DFT results

ordered In0.75Ga0.25Se, nanosheet, +1% biaxial strain in its plane by HSE06@PBE -> calculated band gap 2.20 eV
BeY3PS4 in P-43m, -1.5% biaxial strain in the (001) plane by PET-MAD-S 1.6 (machine-learned potential) -> volume 22.5 Å³/atom
CdZnSSe in #156, +2% biaxial strain in the (0001) plane by PBE -> volume 25.5 Å³/atom
ordered Sn0.5Ge0.5O in #31 by rev-vdW-DF2 -> density 5.113 g/cm³, mean distance to the nearest neighbour 2.043 Å, lattice constant a 3.208 Å, lattice constant b 11.07 Å, lattice constant c 4.083 Å, mean distance from the O site to its 3 nearest neighbours 2.066 Å